DFT results

DFT (PBEsol) gives the band of the Ru-C stretch of CH2 bonded to C and Ru (mixed with the skeletal bend at C bonded to three C and Ru; 2 modes per cell) at the reacting site after the step O-H* + Ru(EtCp)(dmpd) → O-Ru(dmpd)* + EtCpH (dmpd = 2,4-dimethylpentadienyl) on (101) surface of α-cristobalite SiO2 with 4.9 Q³ silanols/nm² (1.6 nm² cell) (remark: the product may have lower forms) a mean bond distance of the stretching bonds of 2.088 Å.
DFT (r2SCAN) gives the recoil ejection of HfS from the surface of rearranged form of bare monoclinic HfO2(001), then modified (O replaced by S: 11.4 per nm²) (kick along the outward normal to the group HfS as a whole with ligands that it shared with its neighbours, which has 2 Hf-O, 4 Hf-S and 2 S-Hf bonds to the surface and whose Hf lies 1.36 Å below the highest atom, 1.06 nm² cell at 0 K) a mean Bader charge on the bonded Hf neighbors before the kick of 2.30 e, a mean Bader charge on the bonded O neighbors before the kick of -1.30 e and a mean Bader charge on the bonded S neighbors before the kick of -1.11 e.